First-principles data

[HSE] SrGaP (No. 129): E_f = -0.7 eV atom⁻¹
[SCAN+rVV10] ZnHg2SeTe2 (P3m1): E_f = -0.2 eV atom⁻¹
[HSE] CaV2Ga4 (No. 139): E_f = -0.3 eV atom⁻¹
[r2SCAN+D3(BJ)] Ta2Re2S7Se (P3m1): E_f = -0.8 eV atom⁻¹
[GGA-PBEsol] AgIn2NiBiSb (No. 5): E_f = 0.0 eV atom⁻¹
[DFT-LDA] AuCu3Hg4 (No. 123) (remark: doubtful: it includes the strain energy of another functional's geometry): E_f = 0.1 eV atom⁻¹
[GGA-PBEsol] CdSnAsSb (No. 160): E_f = 0.0 eV atom⁻¹
[r²SCAN] BeMg4S3Te2 (R3m): E_f = -1.1 eV atom⁻¹